La4Ag8MgIn3 (space group Pm-3m) | PET-MAD-S 1.6 (machine-learned potential) (remark: doubtful: the cell and its end members may not have kept one structure) | energy of mixing from LaAg2In and LaAg2Mg in the Fm-3m structure 0.061 meV/atom